With AM05, we obtain for Ba₈NBi₄F [C2/m] a calculated smallest direct gap of 0.767 eV. With DFT (PBE), we obtain for TlO4Cl [F-43m] (+2.25% biaxial strain in the (110) plane) a lowest optical phonon at the zone centre (negative if imaginary) of -72.62 cm⁻¹, a mean electronic relative permittivity of 2.470 and a long-wavelength refractive index (mean over directions) of 1.571. In experiments on unstrained TlO4Cl (orthorhombic, Pnma), the refractive index is 1.6542 (at 589 nm, greatest principal value). Calculations on Ga₄AlPAs₄ [R3m] with SevenNet-0 (machine-learned potential) yield a volume of 23.1 Å³ per atom. With DFT (PBE), we obtain for Ba₂PbZrO₆ [P4/mmm] a density of 7.046 g/cm³, a mean distance to the nearest neighbour of 2.301 Å, a lattice constant a of 4.294 Å, a lattice constant c of 8.551 Å and a mean distance from the Zr site to its 6 nearest neighbours of 2.125 Å. With DFT-LDA, we obtain for TiNiSi [F4̄3m] an electron effective mass of 0.84 electron masses. With PW91, we obtain for A15 Nb₃Si [Pm3̄n] (under an applied pressure of 2 GPa) a calculated band gap of 0.00 eV. As measured, Nb3Si (A15, Pm-3n) at ambient pressure has a band gap of 0 eV (a metal, no gap). With PBE+D3(BJ), we obtain for a free-standing 2D crystal of Bi₂Se₂Te (isotropic in-plane strain of -1.5%) an energy relative to the unstrained cell of 3.625 meV/atom and a mean in-plane stress, positive in tension of -1.294 N/m. Calculations on ZrSiC2 [P63mc] with DFT (PBE) yield a density of 4.408 g/cm³, a mean distance to the nearest neighbour of 1.964 Å, a lattice constant a of 3.377 Å, a lattice constant c of 10.93 Å and a mean distance from the Zr site to its 4 nearest neighbours of 2.151 Å.